First-principles data

alpha-Al$_{2}$O$_{3}$, Mo interstitial (Mo$_{\mathrm{i}}$), charge 0, atom: Al with 6 O at 1.82 to 2.04 Å, 4.7 Å from the defect; PBEsol ΔSCF on r2SCAN geometries (remark: such values missed their lab check, which had only other elements); core-level Al 2p binding-energy shift (relative to the perfect crystal): 0.31 eV
2H-AlN, complex of Ga at the Al position and a N monovacancy (Ga$_{\mathrm{Al}}$–V$_{\mathrm{N}}$), charge +1, atom: Al with 3 N at 1.86 to 1.87 Å, 2.0 Å from the defect; HSE06 ΔSCF on r2SCAN geometries (remark: such values missed their lab check, which had only other elements); core-level Al 2p binding-energy shift (relative to the perfect crystal): 0.86 eV
wurtzite GaN in P63mc, Al on Ga's site next to interstitial F, charge -1, atom: Al with 1 F at 1.81 Å and 4 N at 1.95 to 1.97 Å, part of the defect; r2SCAN ΔSCF (remark: such values missed their lab check, which had only other elements); core-level Al 2p binding-energy shift (relative to Al on Ga's site at charge 0): -0.25 eV; initial-state part of the Al 2p shift (relative to Al on Ga's site at charge 0): -0.27 eV; final-state (screening) part of the Al 2p shift (relative to Al on Ga's site at charge 0): 0.02 eV
amorphous ZrO$_{2}$ on an amorphous Al$_{2}$O$_{3}$ substrate, Al atom (bonded to 3 O at 1.84 to 1.86 Å and 1 Zr at 3.18 Å; 1.6 Å from the defect's centre; 0.2 Å into the amorphous ZrO2 from the interface) at an O vacancy (charge 0; 1.7 Å into the amorphous ZrO2 from the interface) in a stack; HSE06 ΔSCF (remark: atoms' shifts narrowly missed their lab check; one small model of the interface; the frozen core made Al's shifts 12% off in test molecules); core-level Al 2p binding-energy shift (relative to the same atom without the defect): -1.19 eV
amorphous Al$_{2}$O$_{3}$ on an amorphous SiO$_{2}$ substrate, Al atom (bonded to 3 O at 1.79 to 1.88 Å and 1 Al at 2.60 Å; 1.5 Å from the defect's centre; 4.3 Å into the amorphous Al2O3 from the interface) at an O vacancy (charge -2; 4.4 Å into the amorphous Al2O3 from the interface) in a stack; PBEsol ΔSCF on HSE06 geometries (remark: atoms' shifts narrowly missed their lab check; one small model of the interface; includes a wider rearrangement of the stack; the frozen core made Al's shifts 12% off in test molecules); core-level Al 2p binding-energy shift (relative to the same atom without the defect): -1.26 eV; initial-state part of the Al 2p shift (relative to the same atom without the defect): -0.58 eV; final-state (screening) part of the Al 2p shift (relative to the same atom without the defect): -0.68 eV
amorphous Al2O3 on amorphous InGaZn4O7, Al atom (bonded to 3 O at 1.72 to 1.77 Å and 1 F at 1.84 Å; bonded to the added F; 0.4 Å into the amorphous InGaZn4O7 from the interface) at an O vacancy with added 2 F (charge 0; 0.9 Å into the amorphous Al2O3 from the interface) in a stack; r2SCAN ΔSCF on HSE06 geometries (remark: atoms' shifts narrowly missed their lab check; one small model of the interface; the frozen core made Al's shifts 12% off in test molecules); core-level Al 2p binding-energy shift (relative to the same atom without the defect): 0.78 eV